monoclinic hafnium oxide, C_O–Mg_Hf center, charge 0, spin 1, on the O site with 3 Hf at a mean 2.08 Å, about C1 symmetry, nucleus: O with 3 Hf at 2.13 to 2.18 Å and 1 Mg at 2.29 Å, 2.68 Å from the atom with the most spin | DFT-HSE06 (remark: the ground state is unsure) | oxygen-17 hyperfine interaction tensor eigenvalue closest to zero -8.35 MHz | ¹⁷O principal hyperfine coupling constant (middle by magnitude) -8.89 MHz | ¹⁷O principal hyperfine coupling constant (largest in magnitude) -16.7 MHz | core correction A_1c to the ¹⁷O Fermi-contact hyperfine coupling 2.09 MHz
hydroxylated α-cristobalite SiO2(101) (single silanols, 4.9 OH/nm²), band of the O-H stretch of hydrogen-bonded OH bonded to Si (the 3rd highest in wavenumber of 4 such; one mode per cell) at the reacting site before the step Si-O-H* + HfCl4 → Si-O-HfCl3* + HCl (earlier: SiCl4 binds at O-H and loses Cl as HCl, then H2O replaces the grafted group's Cl with OH, releasing HCl (three times)), cell covering 1.6 square nanometres | r2SCAN+rVV10 (remark: not checked against measurements) | IR intensity per cell with the field normal to the surface 83 km/mol
α-Al2O3 in R-3c, Cl on O's site next to Y on Al's site, charge 0, spin 1/2, about C1 symmetry, nucleus: O with 3 Al at 1.83 to 1.97 Å and 1 Y at 2.35 Å, 2.35 Å from the atom with the most spin | r2SCAN on HSE06 geometries (remark: this charge is never the stable one) | eQV_zz/h at the ¹⁷O nucleus 2.77 MHz | atomic spin population (Voronoi partitioning) 0.036 electrons
AlSc in #221, vacancy-mediated Os diffusion, initial configuration Os on Sc site plus V(Sc), ground-state pair has Os shifted to the Al site | DFT-r2SCAN | Bader charge on Os in the most stable configuration -2.94 e | magnetic moment of the osmium atom in the minimum-energy configuration 0 μB | ΔV_rel (ground state) -24.5 Å3 | nearest osmium-aluminum separation in the lowest-energy state 2.73 Å | nearest osmium-scandium separation in the lowest-energy state 2.82 Å
bilayer of HfSSe (S-Hf-Se from the bottom) on GaSe sliding from AbbA BaC to AbbA CbA stacking, anion positions in capital letters, lowest plane first, strained to remove the lattice mismatch | HSE06-D3(BJ) on r2SCAN+rVV10 geometries (remark: not checked against measurements) | change in electrostatic potential difference across the slab (vacuum above minus vacuum below) 24.0 mV | magnitude of ΔP_2D/2 on switching (out-of-plane dipole per unit area) 0.106 pC/m
the reaction SiH3Cl* → SiH2Cl* + H* on Ni-terminated δ-Ni2Si(100) (axes b < a < c) precovered with 5.7 Cl per nm², 1.05 nm² cell | optB88-vdW//rev-vdW-DF2 (remark: not checked against measurements; the layer rearranges into a higher form than its reference, and a lower one may exist) | reaction energy relative to isolated adsorbed species, without coadsorbate interactions -0.24 eV
aluminum nitride, Zr_Al–V_N center, charge 0, spin 1, about Cs symmetry, nucleus: Zr with 4 N at 2.10 to 2.86 Å, part of the defect and with the most spin | DD-PBE0 on HSE06 geometries (remark: hardly checked against measurements for such a metal; the orbital term is left out, and may be large; the isotropic part lacks core polarization) | anisotropic component (A∥ − A_iso)/2 of the ⁹¹Zr hyperfine tensor -6.91 MHz
baddeleyite (zirconia), Cl_O–Hf_Zr center, charge +1, on the O site with 3 Zr at 2.05 to 2.16 Å, atom: O with 1 Hf at 2.03 Å and 3 Zr at 2.16 to 2.29 Å, 2.0 Å from the defect | r2SCAN ΔSCF (remark: such values missed their lab check) | O 1s XPS chemical shift vs. the equivalent site in the defect-free crystal 0.61 eV | O 1s core-level binding energy shift relative to the average over O sites in the perfect crystal 0.83 eV | initial-state contribution to the O 1s core-level shift relative to the same site in the perfect crystal 0.50 eV | final-state contribution to the O 1s core-level shift relative to the same site in the perfect crystal 0.11 eV